First-principles data

formula, system, functional, isomer shift (IS) at the Ru site relative to Ru metal [mm/s], Mössbauer quadrupole coupling of ruthenium [mm/s], ruthenium electric field gradient (Vzz) [×10²¹ V/m²], quadrupole asymmetry parameter for ruthenium
pyrochlore Pr₂Ru₂O₇, 99Ru Mössbauer spectrum, r²SCAN, -0.32, -1.38, -17.8, 0.04